Simulation summary

* Cu: PBEsol (remark: doubtful) bulk elastic modulus 176 GPa [measured: bulk modulus = 137 GPa (300 K)]
* tetragonal Ba3HfPb2O9 (P4/mmm, tetragonal): MACE-MPA-0 (machine-learned potential) bulk elastic modulus 118 GPa
* orthorhombic In2GaSb2Bi (Imm2, orthorhombic): MACE-MPA-0 (machine-learned potential) bulk elastic modulus 40 GPa
* monoclinic ordered MgGe0.5Si0.5N2 (Pc, monoclinic): MACE-MPA-0 (machine-learned potential) bulk elastic modulus 156 GPa
* fcc Ti: optB86b-vdW bulk elastic modulus 114 GPa [measured: Ti (P63/mmc): bulk modulus = 108 GPa (polycrystal, annealed, commercial purity)]
* CdHgSeTe (P3m1): PBE+D3(BJ) bulk elastic modulus 46 GPa
* trigonal Sc2AlN3 (P-3m1, trigonal): PET-OMat-S (machine-learned potential) bulk elastic modulus 208 GPa
* orthorhombic ordered TaSi0.75Ge0.25 (Cmmm, orthorhombic): PET-OMAD-S (machine-learned potential) bulk elastic modulus 180 GPa
* rhombohedral MnGeO3 (R3c, rhombohedral): rigid-ion Morse (force field) (remark: doubtful) bulk elastic modulus 211 GPa
* MnCoB2 (P21/m): SevenNet-l3i5 (machine-learned potential) bulk elastic modulus 265 GPa
* trigonal InBSb2 (P3m1, trigonal): PET-MAD-S 1.6 (machine-learned potential) bulk elastic modulus 54 GPa
* orthorhombic HYO2 (Pmn21, orthorhombic): PBE bulk elastic modulus 99 GPa
* rhombohedral NiCu3Al (R3m, rhombohedral): PET-OMat-S (machine-learned potential) bulk elastic modulus 141 GPa
* tetragonal Hf2CN (P4/mmm, tetragonal): SevenNet-l3i5 (machine-learned potential) bulk elastic modulus 259 GPa
* tetragonal Rb5PBr2 (P4/mmm, tetragonal): PET-MAD-S 1.6+D3(BJ) (machine-learned potential) bulk elastic modulus 8 GPa
* monoclinic RuNi3N (C2/m, monoclinic): PET-OMat-S (machine-learned potential) bulk elastic modulus 209 GPa
* PbZnSe2 (R-3m): PBEsol bulk elastic modulus 66 GPa
* rock-salt GaAs: PBEsol bulk elastic modulus 86 GPa [measured: GaAs (F-43m): bulk modulus = 75.3 GPa (293 K)]
* Ir: PBEsol bulk elastic modulus 388 GPa [measured: bulk modulus = 355 GPa (fcc)]
* cubic B4N3P (P-43m, cubic): r2SCAN bulk elastic modulus 291 GPa
* orthorhombic RuAs2 (Pnnm, orthorhombic), using the FeAs2 cell parameters: PBEsol bulk elastic modulus 289 GPa
* orthorhombic Ti3TaAl8 (Imm2, orthorhombic): PET-OMat-S (machine-learned potential) bulk elastic modulus 111 GPa
* orthorhombic In2ScN3 (Cmc21, orthorhombic): PET-OMat-S+D3(BJ) (machine-learned potential) bulk elastic modulus 130 GPa
* monoclinic Hf3Nb3CrN7 (Cm, monoclinic): SevenNet-0 (machine-learned potential) bulk elastic modulus 285 GPa
* MoFe2Al (Fm-3m): MACE-MPA-0 (machine-learned potential) (remark: not the ground state) bulk elastic modulus 212 GPa
* tetragonal AgAuPd2In8 (P422, tetragonal): PET-OMat-S (machine-learned potential) bulk elastic modulus 58 GPa
* L12 LaPd3 (Pm-3m): PBE bulk elastic modulus 108 GPa
* hexagonal HfNbN2 (P-6m2, hexagonal): PET-OMat-S (machine-learned potential) bulk elastic modulus 277 GPa
* Cs2RbCl3 (I4/mmm): SevenNet-l3i5 (machine-learned potential) bulk elastic modulus 9 GPa
* FeAsI (Pmn21): PBEsol+U bulk elastic modulus 85 GPa
* tetragonal YSc2P3 (P4/mmm, tetragonal): PET-MAD-S 1.6 (machine-learned potential) bulk elastic modulus 91 GPa
* cubic Sc6Cr2CN (Fm-3m, cubic): PBE bulk elastic modulus 91 GPa